Calculated properties

Co2ZrSe3 (space group R-3m) / r2SCAN+rVV10 / magnetic moment per atom 0.00 μB per atom
Mn2GeSe5 (space group P3m1) / r2SCAN+rVV10 (remark: the magnetic order is undecided) / magnetic moment per atom 0.79 μB per atom
NdZr3Ta2 (space group P4/nmm) / r2SCAN (remark: 4f moments left out) / magnetic moment per atom 0.00 μB per atom
Co2B2O3Se3 (space group P1) / r2SCAN+rVV10 / magnetic moment per atom 0.02 μB per atom
InN (space group P42/mnm) / r2SCAN / magnetic moment per atom 0.00 μB per atom
BaMnFe4O8 (space group P31c) / r2SCAN+U / magnetic moment per atom 0.00 μB per atom
Cs5InTe4 (space group I222) / r2SCAN+rVV10 / magnetic moment per atom 0.00 μB per atom
Ta3WBe5B3 (space group P-6m2) / r2SCAN / magnetic moment per atom 0.00 μB per atom
NaNbO3 (space group R3c) / r2SCAN / magnetic moment per atom 0.00 μB per atom
TiTaBi2 (space group P4/nmm) / r2SCAN+rVV10 / magnetic moment per atom 0.00 μB per atom
Mn5CP2 (space group Cmcm) / r2SCAN+rVV10 / magnetic moment per atom 0.00 μB per atom
NaLiBeS2 (space group P3m1) / r2SCAN+rVV10 / magnetic moment per atom 0.00 μB per atom
LiMgCo3Sn3 (space group C2/m) / r2SCAN / magnetic moment per atom 0.50 μB per atom
RuInAs2 (space group P4/mbm) / r2SCAN+rVV10 / magnetic moment per atom 0.00 μB per atom
Al2V3O6 (space group C2/m) / r2SCAN+U (remark: the magnetic order is undecided) / magnetic moment per atom 0.00 μB per atom
BaSn2AsN (space group P1) / r2SCAN / magnetic moment per atom 0.00 μB per atom
Ta3Ru5 (space group Cmmm) / r2SCAN / magnetic moment per atom 0.00 μB per atom
Sc16RuGa6Al8Si (space group Fm-3m) / r2SCAN / magnetic moment per atom 0.00 μB per atom
La2FeRhTe6 (space group P2/c) / r2SCAN+rVV10 / magnetic moment per atom 0.00 μB per atom
HoTi3Sn (space group P4/nmm) / r2SCAN (remark: 4f moments left out; the magnetic order is undecided) / magnetic moment per atom 0.18 μB per atom
Ti2Ni4P3 (space group Pm) / r2SCAN+rVV10 (remark: the magnetic order is undecided) / magnetic moment per atom 0.03 μB per atom
AgMn2InTe4 (space group I-42m) / r2SCAN+rVV10 / magnetic moment per atom 0.00 μB per atom
CaY3H6 (space group R-3m) / r2SCAN / magnetic moment per atom 0.00 μB per atom
V2Ni (space group I4/mmm) / r2SCAN / magnetic moment per atom 0.00 μB per atom
Y4FeAs4O (space group Cm) / r2SCAN+rVV10 / magnetic moment per atom 0.00 μB per atom
Li36Ni9Ge2O31 (space group C2) / r2SCAN+U (remark: the magnetic order is undecided) / magnetic moment per atom 0.08 μB per atom
RhSF (space group C2/m) / r2SCAN / magnetic moment per atom 0.00 μB per atom
YRh(BO3)2 (space group P-3) / r2SCAN / magnetic moment per atom 0.00 μB per atom
SrCdInBi2 (space group R-3m) / r2SCAN / magnetic moment per atom 0.00 μB per atom
SrScBrO6 (space group P312) / r2SCAN / magnetic moment per atom 0.00 μB per atom
Ba3Mn2As2Te2 (space group Pnma) / r2SCAN+rVV10 / magnetic moment per atom 0.00 μB per atom
RuWO5 (space group P21/c) / r2SCAN+rVV10 / magnetic moment per atom 0.00 μB per atom